{"compound": "solid Co(C12H15Si)(cod) (C12H15Si has SMILES C[Si](C)(C)[c-]1ccc2ccccc21)", "system": "molecular crystal, space group Pbca, Z = 8", "method": "rev-vdW-DF2", "remark": "this method missed its lab check on differences between like compounds; this functional's sublimation energies depend on the pseudopotentials", "sublimation energy at 0 K without ZPE [kJ mol⁻¹]": 124.1, "sublimation enthalpy at 298 K, estimated as the static lattice energy magnitude minus 2RT [kJ mol⁻¹]": 119.1, "ΔE (crystal → unrelaxed gas-phase molecules) [kJ mol⁻¹]": 125.7, "molecular relaxation energy (gas-phase minimum minus isolated molecule at its crystal geometry) [kJ mol⁻¹]": -1.6}
{"compound": "the sublimation Dy(C5H5)2Cl(s) → Dy(C5H5)2Cl(g)", "system": "chain structure, space group P212121, 4 formula units per primitive cell", "method": "r²SCAN-D4//rev-vdW-DF2", "remark": "the same calculation in rev-vdW-DF2 missed its lab check on differences between like compounds", "sublimation energy at 0 K without ZPE [kJ mol⁻¹]": 170.7, "ΔH_subl at T = 298 K [kJ mol⁻¹]": 164.1, "static sublimation energy (D4 dispersion term only) [kJ mol⁻¹]": 49.3}